{"compound": "trigonal Al3CuAg", "space_group": "P3m1, trigonal", "method": "PBE+D3(BJ)", "average volume per atom [Å³ per atom]": 15.9}
{"compound": "KCl", "system": "film with its surfaces parallel to the (110) planes, slab thickness of about 11 Å", "method": "RPBE", "IP [eV]": 5.69}
{"compound": "triclinic Ag4LiCl5", "space_group": "P-1, triclinic", "method": "GFN1-xTB (tight binding)", "average volume per atom [Å³ per atom]": 19.6}
{"compound": "monoclinic NbTaP2", "space_group": "Cm, monoclinic", "method": "SevenNet-l3i5 (machine-learned potential)", "minimum optical phonon frequency ω_min at the Γ point (imaginary modes negative) [cm⁻¹]": 111.2}
{"compound": "trigonal W4S7Se", "space_group": "P3m1, trigonal", "system": "neutral S_Se, simulation box of 48 atoms", "method": "GFN1-xTB (tight binding)", "calculated largest gap near EF [eV]": 1.369, "calculated HOMO-LUMO gap [eV]": 1.369}
{"compound": "rhombohedral MnS", "space_group": "R-3m, rhombohedral", "system": "Se_S, 1 out of 14", "method": "RPBE", "remark": "doubtful: it includes the strain energy of another functional's geometry", "ΔE_sub [eV]": 0.36}
{"compound": "(100) orthorhombic GaAl2PAs2 surface", "space_group": "Imm2, orthorhombic", "system": "5.9 Å thick film", "method": "GGA-PBEsol", "IP [eV]": 5.33}
{"compound": "monoclinic SnSi4C5", "space_group": "Cm, monoclinic", "system": "neutral Si_i, simulation box of 30 atoms", "method": "DFT-LDA", "maximum change in position of a host atom [Å]": 1.097}